* Al-site-doped AlSb (F-43m) with 5.4×10²⁰ Zn atoms per cm³ (3.12% of that sublattice), periodic array of neutral dopants, at the undoped r2SCAN+rVV10 lattice, no spin-orbit coupling: HSE06 on r2SCAN geometries (remark: not checked against measurements) conduction band energy at the L point with respect to the CBM in the pristine host 0.191 eV, doping shift ΔE_L − ΔE_c of the CB valley at L relative to the band edge -0.003 eV, CBM-referenced Gamma-valley energy of the dopant-free host 0.527 eV, dopant-induced change in the offset of the zone-center conduction valley from the band edge -0.006 eV
* a-SiO₂ terminated by OH at an areal density of 4.1 nm⁻², band of the Si-O stretch of O bonded to Ru and Si (the higher in wavenumber of 2 such; one mode per cell) at the reacting site after the step O-H* + O-Ru(EtCp)* → (O)2Ru* + EtCpH (earlier: Ru(EtCp)(dmpd) binds at O-H and loses dmpd as Hdmpd; dmpd = 2,4-dimethylpentadienyl), 1.5 nm² cell: rev-vdW-DF2 (remark: not checked against measurements; one small patch, and a learned potential made the glass; the product may have lower forms) IR intensity per cell from the dynamic dipole normal to the surface 83 km/mol
* layered hexagonal (held flat) GaN with Zn on 8.33% of the cation sites and Si on 8.33% of the cation sites, clamped to the wurtzite phase's (0001) plane at -2% biaxial strain, one quasi-random Ga40Zn4Si4N48 cell: r2SCAN+rVV10 (remark: not checked against measurements) unit-cell parameter a 3.099 Å, unit-cell parameter c 5.337 Å
* gallium(III) antimonide-I, Ga_Sb-Hᵢ pair, in its lowest form at each charge: DD-r2SCAN (remark: not checked against measurements) P_min (q = -1, E_F at VBM), lowest principal value of the elastic dipole tensor P_ij (P > 0 for expansion) -0.1 eV, intermediate principal value of the force dipole tensor (elastic dipole, positive for dilation of the crystal) in the -1 charge state, E_F at the valence band top -0.1 eV, highest principal component of the elastic dipole tensor, P_max (charge state -1, Fermi level at the valence band maximum, positive for expansion of the host) 1.7 eV
* Cl-terminated (-111) surface of monoclinic HfO₂ with 9.2 Cl atoms per nm², reaction Hf* + 4 Cl* + 2 CH3COOH(g) → Hf vacancy + HfCl2(CH3COO)2(g) + 2 HCl(g) at a top Hf atom (originally bonded to 4 O and 3 Cl), 1.31 nm² cell: rev-vdW-DF2//r2SCAN+rVV10 (remark: r2SCAN+rVV10 missed its lab check on which materials etch; includes the strain of a crowded layer; may include a rearrangement of the surface) overall reaction energy per atom removed 0.65 eV
* AlN(10-10) with all Al on-top sites singly occupied by NH₂ and all N on-top sites by H, band of the antisymmetric N-C stretch of CH3 bonded to N (the higher in wavenumber of 2 such; 2 modes per cell) at the reacting site after the step N-H* + Hf(NMe2)4 → N-Hf(NMe2)3* + HNMe2, 0.9 nm² cell: rev-vdW-DF2 (remark: the product may have lower forms) intensity-weighted mean harmonic frequency 1146 cm^-1
* clean p(2×2)-reconstructed Si₀.₅Ge₀.₅(100) surface with asymmetric dimers, C atom (bonded to 3 H and N; one of 2 alike) of intact adsorbed SiMe3(NMe2), coverage 0.82 per nm²: r2SCAN ΔSCF on r2SCAN+rVV10 geometries (remark: not checked against measurements; one random arrangement of the alloy) C 1s CLS (reference: C bonded to 3 H and 1 N in gaseous TMSDMA) -0.11 eV, initial-state shift ΔE_init(C 1s) relative to C bonded to 3 H and N in a free Me3SiNMe2 molecule 1.90 eV, screening part of the carbon 1s core-level shift measured from C with 3 H and one N as bonded neighbours in SiMe3(NMe2) vapour -2.01 eV
* uncovered Ag(111) surface, reaction TiCl4 → TiCl3* + Cl* (dissociative adsorption), 1.15 nm² cell: RPBE//r2SCAN+rVV10 (remark: r2SCAN+rVV10 missed its lab check on barriers; a structure isn't fully relaxed) activation energy from the adsorbed state 0.79 eV, saddle-point energy relative to the separated reactants 1.32 eV, reverse activation barrier E_a(rev) 0.14 eV, overall energy barrier (largest rise from any state to a later one) 1.32 eV
* isolated Mo adatom at the A-type step (square microfacet) of Os(0001): transition-state theory on RPBE with r2SCAN+rVV10's prefactor (remark: the same calculation in r2SCAN+rVV10 missed its lab check on barriers) single-path hop rate of a step-attached adatom along the step foot at 25 °C 3.3e-11 s⁻¹, single-path hop rate of a step-attached adatom along the step foot at 100 °C 1.5e-06 s⁻¹, single-path hop rate of a step-attached adatom along the step foot at 250 °C 0.32 s⁻¹, single-path hop rate of a step-attached adatom along the step foot at 400 °C 290 s⁻¹
* AsH₃ adsorbed on GaN(0001) with NH₂ on 3/4 of the top Ga atoms and NH₃ on the remaining 1/4, coverage 0.95 per nm², intact: r2SCAN+rVV10 (remark: the slab has an unscreened polarization field) E_def(surface) 0.00 eV, adsorbate contribution to the deformation energy 0.00 eV, interaction energy (E_int) of the distorted fragments, adsorbate and surface -0.22 eV, E_ads,nl (nonlocal dispersion part of the adsorption energy) -0.13 eV, adsorption-induced change in zero-point energy 0.03 eV, highest adsorbate harmonic frequency 2199 cm^-1
* A-lanthanum sesquioxide, N_O defect, net spin 0 μB at charge +7 and 1 μB at charge +6, in a metastable form at charge +6: r2SCAN (remark: it has rearranged away from the named sites; one charge is never the lowest (negative U); an unsure charge correction; the host also self-traps holes; such energies were too low in their lab check) vertical emission energy for radiative hole capture at charge state +6 1.85 eV, E_abs for hole photoemission to the valence band from q = +7 (vertical) 3.88 eV
* 2L AlSe with GaSe-type layers in antiparallel orientation and AbbA BaaB registry, sites lettered from the bottom, anions in capitals: rev-vdW-DF2 (remark: not checked against measurements; sensitive to the choice of valence shells) interlayer separation measured between the facing planes of atoms 3.299 Å
* H-transfer step from adsorbed CHCHCHCHCH to the Rh(100) surface, CHCHCHCHCH* → CHCHCCHCH* + H*: r2SCAN+rVV10//rev-vdW-DF2 (remark: not checked against measurements) reaction energy relative to isolated adsorbed species, without coadsorbate interactions -0.47 eV
* splitting of surface-bound Si₃H₈ into adsorbed SiH₃SiH₂SiH₂ and one hydrogen adatom on the silicon-terminated (110) face of Mo₃Si precovered with 7.4 bromine atoms per square nanometer, 1.35 nm² cell: rev-vdW-DF2 (remark: this method missed its lab check on clean surfaces' barriers; it may split as it lands; the layer rearranges into a higher form than its reference, and a lower one may exist; only an estimate, as no saddle converged) activation barrier relative to the adsorbed reactant 1.05 eV
* S-vacancy–2H complex near the interface of an amorphous HfO₂ overlayer on monolayer WS₂, 1.5 Å into the monolayer WS2 from interface 1: HSE06+D3(BJ) (remark: one site in one model; its depth differs with its charge; this method missed its lab check) isotropic W-183 hyperfine coupling constant of the atom with the largest spin density, charge state 0 -14.7 MHz
* a single Re adatom on monolayer 1T-SnS2: r2SCAN+rVV10 (remark: this method missed its lab check on barriers; a lower site may have been missed; the adatom is metastable, as it's lower once it enters or rearranges the surface; it may sink or react before it hops; may depend on the cell and k-mesh) E_d (hopping, easiest direction) 2.324 eV
* reaction 2 Co(acac)3(g) + 11 Si2Cl6(g) → Co2Si(s) + 21 SiCl2(g) + 9 C2H2(g) + 12 CO(g) + 24 HCl(g), acac: acetylacetonate: ωB97M(2) with measured sublimation enthalpies and rev-vdW-DF2's formation energy of the solid (remark: the same calculation in ωB97M-V missed its lab check) change in enthalpy on reaction, ΔH, at 298 K 81.81 eV
* Ga₂O₃ (amorphous), metal with a share of the trapped electrons at interstitial H (charge -1; with two electrons trapped on metals): LAK ΔSCF on r2SCAN geometries (remark: not checked against measurements; a learned potential made the glass; some sites may ionize in a larger cell; most sites include a lasting rearrangement of the glass) site-to-site variation (1σ) in the Ga 2p core-level shift across the 60 sites where the atom in question is Ga 0.33 eV
* α-aluminum(III) oxide, Ca_Al-F_O pair, charge +1, spin 1/2, about C1 symmetry: r2SCAN on HSE06 geometries total spin population on the Al atoms -0.01 electrons, total spin population on the Ca atoms 0.01 electrons, total spin population on the F atoms 0.00 electrons, total spin population on the O atoms 1.00 electrons
* nonpolar orthorhombic Pbcn HfO₂ co-doped with 12.5 cat.% Y and 6.25 cat.% Ti and charge-compensated by vacancies on 3.12% of the oxygen sites, stress-free, one quasi-random Hf26Y4Ti2O62 cell: r2SCAN+rVV10 mean Y charge state from Bader partitioning, positive for electron loss 2.27 e, mean Hf charge state from Bader partitioning, positive for electron loss 2.72 e, mean Ti charge state from Bader partitioning, positive for electron loss 2.33 e, mean O charge state from Bader partitioning, positive for electron loss -1.36 e
* reaction Mo(CH2CHCH2)Cp(CO)2* + H* → MoCp(CO)2* + CH3CHCH2* on Mo(321): harmonic transition-state theory on rev-vdW-DF2 (remark: this method missed its lab check on barriers; an adsorbate's ring lies on the surface, and has nearly left its metal; the saddle is only one stage's, and another may be higher; the barrier may be far too high, as the path may not begin at the reactant's lowest pose; DFT didn't follow the whole path) log10 k_fwd (s⁻¹ per site, unit coverages) at 200 °C -1.9, log10 k_fwd (s⁻¹ per site, unit coverages) at 300 °C 1.0, log10 k_fwd (s⁻¹ per site, unit coverages) at 400 °C 3.1
* palladium monosilicide [#62], free-standing (100) nanofilm (thickness 0.56 nm), 8 atomic layers, both faces Si-terminated and cut 0.97 Å above the next Pd layer, 300 K, current along [001]: RPBE on rescaled r2SCAN geometries (remark: not checked against measurements) ballistic conductance per width G/W at -0.2 eV relative to the Fermi level 3.69 G₀/nm, ballistic conductance per width G/W at -0.1 eV relative to the Fermi level 3.32 G₀/nm, ballistic conductance per width G/W at +0.1 eV relative to the Fermi level 2.78 G₀/nm, ballistic conductance per width G/W at +0.2 eV relative to the Fermi level 3.01 G₀/nm
* amorphous multicomponent oxide with In, Ga and Zn cations in a mole ratio of 2:1:3, O atom (bonded to 1 In and 3 Zn; 3.20 Å from the defect) at an O vacancy holding two H (charge 0; as two H on metals; the missing O was bonded to 4 In; nearest metals In at 2.2 Å, In at 2.3 Å, In at 2.4 Å, In at 2.8 Å and Zn at 3.0 Å): LAK on r2SCAN geometries (remark: such values missed their lab check; a learned potential made the glass) ¹⁷O QCC (C_Q) 1.19 MHz
* 3C-carborundum [#216], Pt_Si defect, 3C polytype, charge 0, spin 1, about Cs symmetry, nucleus: Pt with 4 C at 2.04 to 2.05 Å, part of the defect and with the most spin: r2SCAN on HSE06 geometries (remark: the ground state is unsure) atomic spin population (Voronoi partitioning) 0.546 electrons
* amorphous InGaZnO4 (cooled at 3 K/ps), Zn atom (with a share of the trapped electrons; neighbours O at 2.01, 2.07 and 2.07 Å; nearest metal Ga at 2.40 Å; 1.41 Å from the defect) at an O vacancy with one H 3.6 Å away (charge -1; as H on metal; the missing O was bonded to 2 In and 1 Zn; the metals nearest to the vacant site are Zn at 1.4 Å, Ga at 1.5 Å, In at 2.4 Å, Zn at 2.9 Å and Zn at 3.5 Å): r2SCAN (remark: such values missed their lab check; a learned potential made the glass; metals trap two of the electrons, and in HSE06 such forms are almost never as stable as charge +1) ⁶⁷Zn NMR quadrupolar coupling parameter C_Q -24.6 MHz, electric field gradient asymmetry parameter 0.52
* HfB2 [P6/mmm], interstitial N, most stable site, N next to 2 B: r2SCAN (remark: rough, from a coarse k-mesh) relaxation volume ΔV_rel 10.7 Å³
* single Cl-for-O substitution in an amorphous oxide with cation composition In:Ga:Zn = 1:1:4, mean over sites: r2SCAN + transition-state theory (remark: a learned potential made the glass; not checked against measurements; a lower hop is often missed; one hop doesn't show how mobile it is) log10 of the Cl hopping rate in s⁻¹ over the lowest barrier, charge state +1, at 100 °C -4.9, log10 of the Cl hopping rate in s⁻¹ over the lowest barrier, charge state +1, at 250 °C 0.2, log10 of the Cl hopping rate in s⁻¹ over the lowest barrier, charge state +1, at 400 °C 3.0
* bare W(110), Ru atom (in C8H10O2Ru; bonded to 6 C, and to 2 W of the surface) of the adsorbed product of the step Ru(dmbd)(CO)3 → Ru(dmbd)(CO)2* + CO* (dmbd = 2,3-dimethylbutadiene), coverage 0.88 per nm²: RPBE ΔSCF on r2SCAN+rVV10 geometries (remark: its lab check passed, but had no case like this; its calibration, in a metal, may not carry over; the product may have lower forms; less sure for a transition metal in a compound) E_B(Ru 3d5/2) (E_F = 0, calibrated to one experimental line) 280.29 eV
* Ru [P63/mmc], C-O pair (interstitial C and interstitial O), 96-site supercell, 4.14 Å apart, sharing no host neighbours, C beside 6 Ru, O beside 4 Ru: r2SCAN change in relaxation volume upon pair formation 0.0 Å³, maximum host-atom displacement 0.39 Å, C Bader charge -0.84 e, minimum C-Ru distance 1.99 Å, O Bader charge -0.96 e, minimum O-Ru distance 1.88 Å
* gas-phase ligand exchange Ru(CH3)Cp(CO)2 + Al(CH3)3 → Ru(CH3)2(CO)2 + Al(CH3)2Cp: PW6B95-D3(BJ)//ωB97X-D3(BJ) (remark: not checked against measurements) TS enthalpy at 298 K relative to separated reactants (singlet pathway, step 1 of 2) 94.6 kJ/mol
* bond-breaking attack by aqueous F⁻ on the Si–O bond of the Sn-silicate model cluster SiF₃–OSn(OH)₃, 3 further explicit waters, etchant at 1 mol/L, associative path: LC-ωPBE-D3(BJ)/SMD//B3LYP-D4 (remark: this method missed its lab check; the change with temperature is unreliable; the metal has fewer neighbors than in many solids, so may react far more easily than its film; the metal may hold too few waters; forms with a further bridge, which can be much lower, were left out) log10 of the pseudo-first-order Eyring rate constant per bond in s⁻¹ at 80 °C and 1 mol/L etchant 7.6
* ditantalum carbide [#164], Osᵢ defect: r2SCAN (remark: not checked against measurements; a lower, disordered structure isn't counted) solution energy of Os relative to bulk Os 7.34 eV